Formula  Symmetry  System  Functional  Remark  Result
InGaZnO4 (IGZO)  No. 10  fluorine interstitial defect, Ga and Zn ordered in rows, charge -1, Cs symmetry, local vibrational mode: the highest of 3, mostly of atoms other than the defect's F  HSE06 at r²SCAN's lattice  its lab check passed, but had no case like this  harmonic frequency 755 1/cm
germanium-I  -  carbon interstitial defect, at the measured lattice, charge 0, Cs symmetry, local vibrational mode: the 2nd highest of 3  GGA-PBEsol  the ground state's spin is unsure  harmonic frequency calculated in the 64-atom host supercell with one k-point 769 1/cm
α-cristobalite SiO2(101) with 4.9 single silanols per nm²  -  band of the bend of OH bonded to two Hf (mixed with the Hf-O stretch of OH bonded to two Hf; the lower in wavenumber of 2 such; one mode per cell) at the reacting site after the step Hf-O-H* + HfCl4 → Hf-O-HfCl3* + HCl (earlier: HfCl4 binds at O-H and loses Cl as HCl, then H2O replaces the grafted group's Cl with OH, releasing HCl (three times)), 1.6 nm² cell  rev-vdW-DF2  such values missed their lab check in r2SCAN+rVV10; the product may have lower forms  harmonic vibrational frequency 458 1/cm
wurtzite gallium(III) nitride  No. 186  gallium-site tin paired with a hydrogen interstitial defect, charge 0, Cs symmetry, local vibrational mode: the 2nd highest of 3  HSE06 at r²SCAN's lattice  -  harmonic frequency calculated in the 72-atom host supercell with one k-point 1329 1/cm
otherwise H-covered Si(001)-2×1  -  band of the bend of SiH bonded to Cl and two Si (the higher in wavenumber of 2 such; one mode per cell) at the reacting site before the step Cl* + H* → HCl(g) (with both atoms from the first of two neighbouring top atoms that aren't dimerised (SiH-Cl and SiH-H); each site atom also has an outer H), 2.4 nm² cell  rev-vdW-DF2  -  harmonic vibrational frequency 736 1/cm
β-phase Si3N4 (0001) surface with areal densities of 6.0 NH2/nm² and 6.0 NH/nm²  -  band of the scissor of NH2 bonded to Si (5 modes per cell) at the reacting site before the step Mo(CO)6 → Mo(CO)5* + CO, 1.5 nm² surface cell  rev-vdW-DF2  such values missed their lab check in r2SCAN+rVV10  harmonic freq. (intensity-weighted avg.) 1480 1/cm
AlN(10-10), with one NH2 on each top Al and one H on each top N  -  band of the scissor of NH2 bonded to Al (6 modes per cell), 0.9 nm² cell  r²SCAN+rVV10  -  harmonic freq. (intensity-weighted avg.) 1560 1/cm; harmonic wavenumber after deuteration (H → D) 1154 1/cm
bare Ru(0001)  -  band of the rock of CH3 bonded to N (the highest in wavenumber of 3 such; one mode per cell) at the reacting site before the step NMe2* + H* → HNMe2 (earlier: HNMe2 dissociates at a bond to H), 1.0 nm² cell  GGA-PBEsol  such values missed their lab check in r2SCAN+rVV10  harmonic vibrational frequency 1159 1/cm
(2×1)-reconstructed Si0.5Ge0.5(100) surface with each dimer atom capped by a single H  -  band of the symmetric N-C stretch of CH3 bonded to N (mixed with the rock of CH3 bonded to N; 3 modes per cell) at the reacting site after the step Si-H* + Hf(NMe2)4 → Si-Hf(NMe2)3* + HNMe2, 1.2 nm² surface cell  r²SCAN+rVV10  one random arrangement of the alloy; the product may have lower forms  harmonic freq. (intensity-weighted avg.) 959 1/cm; harmonic wavenumber after deuteration (H → D) 831 1/cm
gaseous SiS2⁻  -  doublet, anion of: silicon disulfide  ωB97X-D3(BJ)  -  harm. freq. (mode 1/3, ascending) 215 1/cm; harm. freq. (mode 2/3, ascending) 536 1/cm; harm. freq. (mode 3/3, ascending) 734 1/cm
hydroxylated (010) face of β-phase Ga2O3 with singly coordinated OH at 5.8 nm⁻² and bridging OH at 5.8 nm⁻²  -  band of the O-H stretch of hydrogen-bonded OH bonded to two Ga (the 3rd highest in wavenumber of 4 such; 2 modes per cell), 1.4 nm² surface cell  rev-vdW-DF2  such values missed their lab check in r2SCAN+rVV10  harmonic freq. (intensity-weighted avg.) 3053 1/cm
hydroxylated (-111) surface of monoclinic HfO2 with 2.3 terminal OH/nm² and 2.3 bridging OH/nm²  -  band of the Hf-Cl stretch of Cl bonded to Hf (one mode per cell) at the reacting site after the step (O)2HfCl2* + H2O → (O)2HfCl(OH)* + HCl (earlier: HfCl4 binds at O-H and loses Cl as HCl, then the grafted group loses Cl as HCl to another O-H), 1.3 nm² surface cell  r²SCAN+rVV10  such values missed their lab check in r2SCAN+rVV10; the product may have lower forms; less sure, as it couples to atoms that were held  harmonic vibrational frequency 370 1/cm; harmonic wavenumber after deuteration (H → D) 371 1/cm
gaseous SF3⁺  -  singlet, cation of: sulfur trifluoride  ωB97X-D3(BJ)  -  harm. freq. (mode 1/6, ascending) 389 1/cm; harm. freq. (mode 2/6, ascending) 390 1/cm; harm. freq. (mode 3/6, ascending) 539 1/cm; harm. freq. (mode 4/6, ascending) 1003 1/cm; harm. freq. (mode 5/6, ascending) 1007 1/cm; harm. freq. (mode 6/6, ascending) 1008 1/cm
4H-silicon carbide  No. 186  silicon-on-carbon antisite defect paired with an oxygen interstitial defect, 4H polytype, charge +2, C1 symmetry, local vibrational mode: the 2nd highest of 5, mostly of atoms other than the defect's O and Si, in a phonon gap  PBEsol at r²SCAN's lattice  its lab check passed, but had no case like this  harmonic frequency 693 1/cm
gaseous AsH(OH)⁻  -  singlet, anion of: hydrido(hydroxo)arsenic  ωB97X-D3(BJ)  -  harm. freq. (mode 1/6, ascending) 383 1/cm; harm. freq. (mode 2/6, ascending) 557 1/cm; harm. freq. (mode 3/6, ascending) 793 1/cm; harm. freq. (mode 4/6, ascending) 953 1/cm; harm. freq. (mode 5/6, ascending) 2054 1/cm; harm. freq. (mode 6/6, ascending) 3911 1/cm
gaseous GaClBr2⁻  -  doublet, anion of: dibromochlorogallium  ωB97X-D3(BJ)  -  harm. freq. (mode 1/6, ascending) 72 1/cm; harm. freq. (mode 2/6, ascending) 91 1/cm; harm. freq. (mode 3/6, ascending) 116 1/cm; harm. freq. (mode 4/6, ascending) 234 1/cm; harm. freq. (mode 5/6, ascending) 257 1/cm; harm. freq. (mode 6/6, ascending) 335 1/cm